Simulation summary

Within PBE0-D3(BJ)//ωB97X-D3(BJ), the gas-phase dissociation InCpMe → InMe + Cp (remark: not checked against measurements) is found to have a bond cleavage energy at 0 K of 1.21 eV.
Within PBE0-D3(BJ)//ωB97X-D3(BJ), bond scission in a free Rh(CO)(PF3) molecule to form Rh(CO) and PF3 (remark: not checked against measurements) is found to have a bond cleavage energy at 0 K of 1.62 eV.
Within CCSD(T)//ωB97X-D3(BJ), the gas-phase dissociation GaMeCl2 → GaMeCl + Cl (remark: not checked against measurements) is found to have a bond cleavage energy at 0 K of 4.41 eV.
Within PBE0-D3(BJ)//ωB97X-D3(BJ), the gas-phase dissociation SnF4(NH3) → SnF4 + NH3 (remark: not checked against measurements) is found to have a bond cleavage energy at 0 K of 1.18 eV.
the dissociation of SnBr2 into SnBr and Br in the gas phase was studied in CCSD(T)//ωB97X-D3(BJ) (remark: not checked against measurements), where its bond cleavage energy at 0 K equals 3.29 eV.
Within CCSD(T)//ωB97X-D3(BJ), the dissociation of SiBr2I2 into SiBrI2 and Br in the gas phase (remark: not checked against measurements) is found to have a bond cleavage energy at 0 K of 3.60 eV.
the gas-phase dissociation Zn(NEt2) → Zn + NEt2 was studied in CCSD(T)//ωB97X-D3(BJ) (remark: not checked against measurements), where its bond cleavage energy at 0 K equals 0.64 eV.
the dissociation of SiF3(NH3) into SiF2(NH3) and F in the gas phase was studied in ωB97M-V//ωB97X-D3(BJ) (remark: not checked against measurements), where its bond cleavage energy at 0 K equals 4.11 eV.
the gas-phase dissociation AlCl3 → AlCl2 + Cl was studied in CCSD(T)//ωB97X-D3(BJ) (remark: not checked against measurements), where its bond cleavage energy at 0 K equals 4.97 eV.
Within r²SCAN-D4//ωB97X-D3(BJ), the gas-phase dissociation MgCl(NH2) → MgCl + NH2 (remark: not checked against measurements) is found to have a bond cleavage energy at 0 K of 3.31 eV.
the gas-phase dissociation Sr(allyl)2 → Sr(allyl) + allyl was studied in B2GP-PLYP-D3(BJ)//ωB97X-D3(BJ) (remark: not checked against measurements), where its bond cleavage energy at 0 K equals 2.43 eV.
the gas-phase dissociation CoBr(CO) → CoBr + CO was studied in PBE0-D3(BJ)//ωB97X-D3(BJ) (remark: not checked against measurements), where its bond cleavage energy at 0 K equals 1.90 eV.
the gas-phase dissociation WOCl4(PMe3) → WOCl3(PMe3) + Cl was studied in r²SCAN-D4//ωB97X-D3(BJ) (remark: not checked against measurements), where its bond cleavage energy at 0 K equals 2.44 eV.
Within B2GP-PLYP-D3(BJ)//ωB97X-D3(BJ), the gas-phase dissociation AsH2Cl → AsHCl + H (remark: not checked against measurements) is found to have a bond cleavage energy at 0 K of 2.85 eV.
the gas-phase dissociation SiMe2(NiPr2) → SiMe2 + NiPr2 was studied in r²SCAN-D4//ωB97X-D3(BJ) (remark: not checked against measurements), where its bond cleavage energy at 0 K equals 2.83 eV.
Within r²SCAN-D4//ωB97X-D3(BJ), the gas-phase dissociation WO2(OMe)2 → WO2(OMe) + OCH3 (remark: not checked against measurements) is found to have a bond cleavage energy at 0 K of 4.54 eV.
the gas-phase dissociation SiMe2(OSiMe3)2 → (CH3)2SiOSi(CH3)2OSi(CH3)3 + CH3 (parent molecule: octamethyltrisiloxane) was studied in r²SCAN-D4//ωB97X-D3(BJ) (remark: not checked against measurements), where its bond cleavage energy at 0 K equals 3.67 eV.
Within PBE0-D3(BJ)//ωB97X-D3(BJ), the gas-phase dissociation Nb(NtBu)F2 → NbF2 + NtBu (remark: not checked against measurements) is found to have a bond cleavage energy at 0 K of 5.03 eV.
the gas-phase dissociation 2-C4F6 → CF3CC + CF3 (parent molecule: hexafluoro-2-butyne) was studied in B2GP-PLYP-D3(BJ)//ωB97X-D3(BJ) (remark: not checked against measurements), where its bond cleavage energy at 0 K equals 5.38 eV.
Within B2GP-PLYP-D3(BJ)//ωB97X-D3(BJ), the gas-phase atomization of GeI to Ge + I (remark: not checked against measurements; an atom's spin-orbit lowering may be too small) is found to have a bond cleavage energy at 0 K of 2.92 eV.
Within B2GP-PLYP-D3(BJ)//ωB97X-D3(BJ), bond scission in a free MnH(CO) molecule to form MnH and CO (remark: not checked against measurements; spin-contaminated; a ground state's spin is unsure) is found to have a bond cleavage energy at 0 K of 0.44 eV.
Within B2GP-PLYP-D3(BJ)//ωB97X-D3(BJ), the gas-phase dissociation SiCpH3 → SiH3 + Cp (remark: not checked against measurements) is found to have a bond cleavage energy at 0 K of 3.00 eV.
Within ωB97M-V//ωB97X-D3(BJ), the gas-phase dissociation BH(OH) → BH + OH (remark: not checked against measurements) is found to have a bond cleavage energy at 0 K of 5.52 eV.
the dissociation of SnHBr2 into SnHBr and Br in the gas phase was studied in CCSD(T)//ωB97X-D3(BJ) (remark: not checked against measurements), where its bond cleavage energy at 0 K equals 1.86 eV.
Within PBE0-D3(BJ)//ωB97X-D3(BJ), the dissociation of SeHI into SeH and I in the gas phase (remark: not checked against measurements) is found to have a bond cleavage energy at 0 K of 1.79 eV.
the gas-phase dissociation AlPhCl → AlCl + Ph was studied in PBE0-D3(BJ)//ωB97X-D3(BJ) (remark: not checked against measurements), where its bond cleavage energy at 0 K equals 1.97 eV.
bond scission in a free Cu(OH)2 molecule to form Cu(OH) and OH was studied in ωB97M-V//ωB97X-D3(BJ) (remark: not checked against measurements; the double hybrid and the other functionals disagree), where its bond cleavage energy at 0 K equals 2.94 eV.
Within PBE0-D3(BJ)//ωB97X-D3(BJ), the gas-phase dissociation Mo(OH)2 → Mo(OH) + OH (remark: not checked against measurements) is found to have a bond cleavage energy at 0 K of 4.16 eV.
Within B2GP-PLYP-D3(BJ)//ωB97X-D3(BJ), the gas-phase dissociation TiCl3(NH2) → TiCl3 + NH2 (remark: not checked against measurements) is found to have a bond cleavage energy at 0 K of 3.51 eV.
the gas-phase dissociation Mn(OH)2 → Mn(OH) + OH was studied in CCSD(T)//ωB97X-D3(BJ) (remark: not checked against measurements), where its bond cleavage energy at 0 K equals 4.43 eV.
Within B2GP-PLYP-D3(BJ)//ωB97X-D3(BJ), the gas-phase dissociation MeOH → CH2OH + H (parent molecule: methanol) (remark: not checked against measurements) is found to have a bond cleavage energy at 0 K of 3.98 eV.
Within r²SCAN-D4//ωB97X-D3(BJ), the gas-phase dissociation InH(OEt) → In(OEt) + H (remark: not checked against measurements) is found to have a bond cleavage energy at 0 K of 1.02 eV.